First-principles data

Crystal; Space group; Case; Method; Result
ordered In0.5Ga1.5O3; #8; -; a learned potential, on slabs that it relaxed and DFT didn't; "Wulff-averaged surface energy from slabs optimized by a machine learning interatomic potential without DFT relaxation 1.28 J m⁻²; surface area share of the dominant form in the equilibrium morphology (slabs relaxed by ML potential, not DFT) 29 %; Wulff shape flatness (MLIP-relaxed slabs, no DFT relaxation) 1.21; equilibrium crystal shape (ECS) elongation from MLFF-relaxed slabs without DFT relaxation 1.13; Wulff shape sphericity (MLIP-relaxed slabs, no DFT relaxation) 0.91"
CuGePSe; Pca21; -; a learned potential, on slabs that it relaxed and DFT didn't; "Wulff-averaged surface energy from slabs optimized by a machine learning interatomic potential without DFT relaxation 0.62 J m⁻²; surface area share of the dominant form in the equilibrium morphology (slabs relaxed by ML potential, not DFT) 46 %; Wulff shape flatness (MLIP-relaxed slabs, no DFT relaxation) 1.606; equilibrium crystal shape (ECS) elongation from MLFF-relaxed slabs without DFT relaxation 1.22; Wulff shape sphericity (MLIP-relaxed slabs, no DFT relaxation) 0.84"
Sr2CuSn6; #38; -; a learned potential, on slabs that it relaxed and DFT didn't; "Wulff-averaged surface energy from slabs optimized by a machine learning interatomic potential without DFT relaxation 0.70 J m⁻²; surface area share of the dominant form in the equilibrium morphology (slabs relaxed by ML potential, not DFT) 26 %; Wulff shape flatness (MLIP-relaxed slabs, no DFT relaxation) 1.016; equilibrium crystal shape (ECS) elongation from MLFF-relaxed slabs without DFT relaxation 1.08; Wulff shape sphericity (MLIP-relaxed slabs, no DFT relaxation) 0.94"
La2ZnO4; #62; -; a learned potential, on slabs that it relaxed and DFT didn't; "Wulff-averaged surface energy from slabs optimized by a machine learning interatomic potential without DFT relaxation 0.87 J m⁻²; surface area share of the dominant form in the equilibrium morphology (slabs relaxed by ML potential, not DFT) 46 %; Wulff shape flatness (MLIP-relaxed slabs, no DFT relaxation) 1.05; equilibrium crystal shape (ECS) elongation from MLFF-relaxed slabs without DFT relaxation 1.16; Wulff shape sphericity (MLIP-relaxed slabs, no DFT relaxation) 0.877"
Hf2CoCuGe2; P3m1; -; a learned potential, on slabs that it relaxed and DFT didn't; "Wulff-averaged surface energy from slabs optimized by a machine learning interatomic potential without DFT relaxation 2.243 J m⁻²; surface area share of the dominant form in the equilibrium morphology (slabs relaxed by ML potential, not DFT) 18 %; Wulff shape flatness (MLIP-relaxed slabs, no DFT relaxation) 1.11; equilibrium crystal shape (ECS) elongation from MLFF-relaxed slabs without DFT relaxation 1; Wulff shape sphericity (MLIP-relaxed slabs, no DFT relaxation) 0.97"
Zr3CoAs2; #62; -; a learned potential, on slabs that it relaxed and DFT didn't; "Wulff-averaged surface energy from slabs optimized by a machine learning interatomic potential without DFT relaxation 1.83 J m⁻²; surface area share of the dominant form in the equilibrium morphology (slabs relaxed by ML potential, not DFT) 29.1 %; Wulff shape flatness (MLIP-relaxed slabs, no DFT relaxation) 1.05; equilibrium crystal shape (ECS) elongation from MLFF-relaxed slabs without DFT relaxation 1.03; Wulff shape sphericity (MLIP-relaxed slabs, no DFT relaxation) 0.95"
La6IrO12; #148; -; a learned potential, on slabs that it relaxed and DFT didn't; "Wulff-averaged surface energy from slabs optimized by a machine learning interatomic potential without DFT relaxation 0.976 J m⁻²; surface area share of the dominant form in the equilibrium morphology (slabs relaxed by ML potential, not DFT) 61 %; Wulff shape flatness (MLIP-relaxed slabs, no DFT relaxation) 1.06; equilibrium crystal shape (ECS) elongation from MLFF-relaxed slabs without DFT relaxation 1; Wulff shape sphericity (MLIP-relaxed slabs, no DFT relaxation) 0.87"
NaAgBi; #187; -; a learned potential, on slabs that it relaxed and DFT didn't; "Wulff-averaged surface energy from slabs optimized by a machine learning interatomic potential without DFT relaxation 0.50 J m⁻²; surface area share of the dominant form in the equilibrium morphology (slabs relaxed by ML potential, not DFT) 55 %; Wulff shape flatness (MLIP-relaxed slabs, no DFT relaxation) 1.59; equilibrium crystal shape (ECS) elongation from MLFF-relaxed slabs without DFT relaxation 1; Wulff shape sphericity (MLIP-relaxed slabs, no DFT relaxation) 0.92"
Ta; Im-3m; -; a learned potential, on slabs that it relaxed and DFT didn't; "Wulff-averaged surface energy from slabs optimized by a machine learning interatomic potential without DFT relaxation 2.89 J m⁻²; surface area share of the dominant form in the equilibrium morphology (slabs relaxed by ML potential, not DFT) 59 %; Wulff shape flatness (MLIP-relaxed slabs, no DFT relaxation) 1; equilibrium crystal shape (ECS) elongation from MLFF-relaxed slabs without DFT relaxation 1; Wulff shape sphericity (MLIP-relaxed slabs, no DFT relaxation) 0.96"
Y3Si5ON9; #57; -; a learned potential, on slabs that it relaxed and DFT didn't; "Wulff-averaged surface energy from slabs optimized by a machine learning interatomic potential without DFT relaxation 2.41 J m⁻²; surface area share of the dominant form in the equilibrium morphology (slabs relaxed by ML potential, not DFT) 22 %; Wulff shape flatness (MLIP-relaxed slabs, no DFT relaxation) 1.007; equilibrium crystal shape (ECS) elongation from MLFF-relaxed slabs without DFT relaxation 1.04; Wulff shape sphericity (MLIP-relaxed slabs, no DFT relaxation) 0.96"
Sr3Fe2O7; I4/mmm; -; a learned potential, on slabs that it relaxed and DFT didn't; "Wulff-averaged surface energy from slabs optimized by a machine learning interatomic potential without DFT relaxation 0.94 J m⁻²; surface area share of the dominant form in the equilibrium morphology (slabs relaxed by ML potential, not DFT) 41 %; Wulff shape flatness (MLIP-relaxed slabs, no DFT relaxation) 1.321; equilibrium crystal shape (ECS) elongation from MLFF-relaxed slabs without DFT relaxation 1; Wulff shape sphericity (MLIP-relaxed slabs, no DFT relaxation) 0.86"
Ba3SeO6; #148; -; a learned potential, on slabs that it relaxed and DFT didn't; "Wulff-averaged surface energy from slabs optimized by a machine learning interatomic potential without DFT relaxation 0.69 J m⁻²; surface area share of the dominant form in the equilibrium morphology (slabs relaxed by ML potential, not DFT) 57 %; Wulff shape flatness (MLIP-relaxed slabs, no DFT relaxation) 1; equilibrium crystal shape (ECS) elongation from MLFF-relaxed slabs without DFT relaxation 1.33; Wulff shape sphericity (MLIP-relaxed slabs, no DFT relaxation) 0.91"
trigonal Fe3B7O13I boracite; -; -; a learned potential, on slabs that it relaxed and DFT didn't; "Wulff-averaged surface energy from slabs optimized by a machine learning interatomic potential without DFT relaxation 1.20 J m⁻²; surface area share of the dominant form in the equilibrium morphology (slabs relaxed by ML potential, not DFT) 19 %; Wulff shape flatness (MLIP-relaxed slabs, no DFT relaxation) 1; equilibrium crystal shape (ECS) elongation from MLFF-relaxed slabs without DFT relaxation 1; Wulff shape sphericity (MLIP-relaxed slabs, no DFT relaxation) 0.968"
La3Ni2O7; Cmcm; -; a learned potential, on slabs that it relaxed and DFT didn't; "Wulff-averaged surface energy from slabs optimized by a machine learning interatomic potential without DFT relaxation 1.42 J m⁻²; surface area share of the dominant form in the equilibrium morphology (slabs relaxed by ML potential, not DFT) 35 %; Wulff shape flatness (MLIP-relaxed slabs, no DFT relaxation) 1.01; equilibrium crystal shape (ECS) elongation from MLFF-relaxed slabs without DFT relaxation 1.05; Wulff shape sphericity (MLIP-relaxed slabs, no DFT relaxation) 0.96"
MnCo5Ga4; #123; -; a learned potential, on slabs that it relaxed and DFT didn't; "Wulff-averaged surface energy from slabs optimized by a machine learning interatomic potential without DFT relaxation 2.055 J m⁻²; surface area share of the dominant form in the equilibrium morphology (slabs relaxed by ML potential, not DFT) 44 %; Wulff shape flatness (MLIP-relaxed slabs, no DFT relaxation) 1; equilibrium crystal shape (ECS) elongation from MLFF-relaxed slabs without DFT relaxation 1.02; Wulff shape sphericity (MLIP-relaxed slabs, no DFT relaxation) 0.93"
ZrCd; P4/mmm; -; a learned potential, on slabs that it relaxed and DFT didn't; "Wulff-averaged surface energy from slabs optimized by a machine learning interatomic potential without DFT relaxation 1.75 J m⁻²; surface area share of the dominant form in the equilibrium morphology (slabs relaxed by ML potential, not DFT) 38 %; Wulff shape flatness (MLIP-relaxed slabs, no DFT relaxation) 1; equilibrium crystal shape (ECS) elongation from MLFF-relaxed slabs without DFT relaxation 1.02; Wulff shape sphericity (MLIP-relaxed slabs, no DFT relaxation) 0.97"
O3-NaTiO2; #166; -; a learned potential, on slabs that it relaxed and DFT didn't; "Wulff-averaged surface energy from slabs optimized by a machine learning interatomic potential without DFT relaxation 0.95 J m⁻²; surface area share of the dominant form in the equilibrium morphology (slabs relaxed by ML potential, not DFT) 85.5 %; Wulff shape flatness (MLIP-relaxed slabs, no DFT relaxation) 1.07; equilibrium crystal shape (ECS) elongation from MLFF-relaxed slabs without DFT relaxation 1; Wulff shape sphericity (MLIP-relaxed slabs, no DFT relaxation) 0.85"
strontium orthovanadate; #166; face: (0 0 1); a learned potential, on slabs that it relaxed and DFT didn't; "Wulff-averaged surface energy from slabs optimized by a machine learning interatomic potential without DFT relaxation 0.80 J m⁻²; surface area share of the dominant form in the equilibrium morphology (slabs relaxed by ML potential, not DFT) 48 %; Wulff shape flatness (MLIP-relaxed slabs, no DFT relaxation) 1.085; equilibrium crystal shape (ECS) elongation from MLFF-relaxed slabs without DFT relaxation 1; Wulff shape sphericity (MLIP-relaxed slabs, no DFT relaxation) 0.94; {001} contribution to the surface area of the equilibrium crystal shape (ECS), from slabs optimized with an ML potential rather than DFT 3 %"
MgGa2SiN4; #31; face: (1 0 1); a learned potential, on slabs that it relaxed and DFT didn't; "Wulff-averaged surface energy from slabs optimized by a machine learning interatomic potential without DFT relaxation 2.34 J m⁻²; surface area share of the dominant form in the equilibrium morphology (slabs relaxed by ML potential, not DFT) 39 %; Wulff shape flatness (MLIP-relaxed slabs, no DFT relaxation) 1.04; equilibrium crystal shape (ECS) elongation from MLFF-relaxed slabs without DFT relaxation 1.43; Wulff shape sphericity (MLIP-relaxed slabs, no DFT relaxation) 0.91; {101} contribution to the surface area of the equilibrium crystal shape (ECS), from slabs optimized with an ML potential rather than DFT 20 %"